formula & space group & case & method & remark & (V$_{alloy}$ − V$_{host}$) per Mn atom [Å^3] \\
\hline
InP (indium phosphide) & F$\bar{4}$3m & ordered alloy with Mn on 1 of 8 In sites, F$\bar{4}$3m In$_7$MnP$_8$ simulation cell, zero net charge & r2SCAN & good to about 1 Å³ & -10.2 \\